1. yttrium aluminium monoclinic (Y4Al2O9) (space group P21/c), neutral Al vacancy (site 2 of 2), 60-atom supercell: WC net spin moment of the cell 3 μB, largest spin moment on one atom 0.607 μB
2. Ga2AuMgBa (space group Imm2): DFT-PBEsol (remark: without LO-TO splitting) highest zone-center phonon frequency 234 cm-1
3. Ir2Ti3Si3 (space group Cmcm), neutral Ti vacancy (10-fold site), 48-atom supercell: r²SCAN+SOC density of states within about 0.4 eV of the Fermi level 0.621 states/eV per atom
4. Sn2In5 (space group C2/m): PET-OMAD-S (machine-learned potential) (remark: without LO-TO splitting) highest zone-center phonon frequency 100 cm-1
5. Mn2PbBr6, I on the Br site (next to 3 Mn) in a sheet, sublattice concentration 1/18: DFT (LDA) calculated widest gap near the Fermi level 1.906 eV, calculated gap between filled and empty levels 1.906 eV
6. chalcopyrite zinc silicon diphosphide (space group I-42d), Fe on the Si site, sublattice concentration 1/8: MACE-MPA-0 (machine-learned potential) substitution energy 1.4 eV
7. magnesium zirconium trioxide (MgZrO3) (space group Pnma): MACE-MPA-0 (machine-learned potential) formation energy -3.1 eV/atom
8. AlTi2Sr3O9 (space group P-3m1), neutral O vacancy (next to 2 Ti), 45-atom supercell, referenced to the pure elements: r²SCAN+rVV10 formation energy 0.1 eV
9. Ca3Ag2Ge4 (space group C2/m), (010) surface, 8.7 Å film: BEEF-vdW (remark: doubtful: it includes the strain energy of another functional's geometry) surface energy 0.7 J/m2
10. V5Sb4 (space group I4/m), (110) facet, film thickness 6.9 Å: DFT-r2SCAN calculated band gap 0.0 eV
11. ordered PbS0.4Se0.6 (space group Immm), neutral Se vacancy (site 1 of 2), 30-atom supercell, referenced to the pure elements: r²SCAN+rVV10 formation energy 2.6 eV
12. Al3NbTi2 (space group Cmmm): MS-PBEl density of states within about 0.2 eV of the Fermi level 0.633 states/eV per atom
13. YCu2O4 (space group I41/a): DFT-r2SCAN density of states within about 0.4 eV of the Fermi level 0.235 states/eV per atom, spin polarisation near the Fermi level 86.74 %, largest spin moment on one atom 0.322 μB
14. Au5Ag2In6Sb2 (space group P1): DFT-r2SCAN density of states within about 0.4 eV of the Fermi level 0.299 states/eV per atom
15. CsCdInP2 (space group C2/m): DFT-HSE06 formation energy -0.3 eV/atom
16. diindium trisulfide (In2S3) (space group Cm), neutral In vacancy, 35-atom supercell: r²SCAN+D4 net spin moment of the cell 1 μB, largest spin moment on one atom 0.381 μB
17. Pd5Te2 (space group C2/m): SG4 density of states within about 0.4 eV of the Fermi level 0.552 states/eV per atom
18. NiCo2Si3, (11-20)-oriented slab, ~8 Å thick ({110} of the parent cubic lattice), outermost Co replaced by Ir: DFT (LDA) work function 4.9 eV
19. Zr3SiN (space group Cmcm), (100) facet, film thickness 6.9 Å: DFT-HSE06 density of states within about 0.2 eV of the Fermi level 0.579 states/eV per atom
20. Al3As2Sb (space group Pmn21), (010) surface, 12.4 Å film: sX-LDA ionization energy 5.5 eV
21. Mo2ZrSiC4 (space group P3m1), (11-20) facet, film thickness 6.8 Å: DFT-HSE06 (remark: doubtful) calculated smallest direct gap 0.397 eV
22. Rh5Y4Sr (space group P4/mmm), (110) facet, film thickness 7.2 Å: DFT-HSE06 work function 3.5 eV
23. Pt4HfScSi2 (space group Amm2), neutral Hf vacancy, 32-atom supercell: DFT-HSE06 density of states within about 0.4 eV of the Fermi level 0.243 states/eV per atom
24. CuSrBaAsO (space group Pm): r²SCAN+rVV10 hole mass (harmonic mean over directions) 0.370 m_e, energy of mixing from Ba2CuAsO and Sr2CuAsO in the P21/m structure 11.26 meV/atom